DFT results

Task: estimate the r2SCAN+rVV10 result for the reaction HfCl4 → HfCl3* + Cl* at a full inhibitor layer of aniline (bound by aniline → C6H6N* + ½ H2; 3.9 per nm²), less one molecule per cell, on distorted cubic TaN(100), bare (1.54 nm² periodic slab model) (remark: its electronic state is in doubt; the ideal slab's distortion is peculiar to this cell).
Answer: reacting Hf···Cl separation at the transition state 3.25 Å, reacting Hf···Ta separation at the transition state 3.42 Å and reacting Cl···Ta separation at the transition state 2.86 Å

Task: estimate the rev-vdW-DF2//r2SCAN+rVV10 result for tetrakis(dimethylamido)hafnium adsorbed on a full inhibitor layer of 3-hexyne (bound by hexyne + H* → C6H11*; 2.8 per nm²) on w-CoO(0001) with a bridging OH density of 5.7 × 10¹⁴ cm⁻² (Co native oxide model) (1.40 nm² periodic slab model) (remark: not checked against measurements; this method nearly closes the oxide's gap).
Answer: molecular E_ads, negative for exothermic adsorption -0.49 eV